[MACE-MPA-0 (machine-learned potential)] Ti2WSn in Cmcm: lowest optical phonon at the zone centre (negative if imaginary) = 93.34 cm⁻¹
[LDA] CBrAs in R3m: lowest optical phonon at the zone centre (negative if imaginary) = 58.79 cm⁻¹
[PET-MAD-S 1.6+D3(BJ) (machine-learned potential)] Na4ZnAs2 in R-3m: lowest optical phonon at the zone centre (negative if imaginary) = 33.55 cm⁻¹
[r²SCAN] Sn3Ni8 in C2/m: lowest optical phonon at the zone centre (negative if imaginary) = 72.08 cm⁻¹
[SevenNet-l3i5 (machine-learned potential)] Al2NiIr2Ti3Si in Amm2: lowest optical phonon at the zone centre (negative if imaginary) = 79.10 cm⁻¹
[PET-OMat-S+D3(BJ) (machine-learned potential)] C8H6Se2 in P21/c, at 3 GPa: lowest optical phonon at the zone centre (negative if imaginary) = 43.68 cm⁻¹
[SevenNet-l3i5 (machine-learned potential)] PtCoLaSi2 in P4/nmm: lowest optical phonon at the zone centre (negative if imaginary) = 62.72 cm⁻¹
[MACE-MPA-0 (machine-learned potential)] RuCeSbO in P4/nmm: lowest optical phonon at the zone centre (negative if imaginary) = 71.37 cm⁻¹
[rVV10] Sn2NbS6 in R-3: lowest optical phonon at the zone centre (negative if imaginary) = -102.6 cm⁻¹
[PET-OMat-S (machine-learned potential)] Al7P2NSb4 in R3m: lowest optical phonon at the zone centre (negative if imaginary) = -129.5 cm⁻¹
[SevenNet-0 (machine-learned potential)] GaPdIrFe in F-43m: lowest optical phonon at the zone centre (negative if imaginary) = 74.38 cm⁻¹
[MACE-MPA-0 (machine-learned potential)] La2Pd4P3 in I-4m2: lowest optical phonon at the zone centre (negative if imaginary) = 56.83 cm⁻¹
[GGA-PBEsol] CuAg2SiSe4 in I-42m: lowest optical phonon at the zone centre (negative if imaginary) = 31.64 cm⁻¹
[r²SCAN] ReUB3 in P6_3/mmc, +2.4% strain along the [11-20] axis, no transverse cell relaxation: lowest optical phonon at the zone centre (negative if imaginary) = 118.4 cm⁻¹
[MACE-MPA-0 (machine-learned potential)] Nb11Hf in Immm: lowest optical phonon at the zone centre (negative if imaginary) = 74.83 cm⁻¹
[EAM (force field)] Pd12W in Im-3: lowest optical phonon at the zone centre (negative if imaginary) = 64.65 cm⁻¹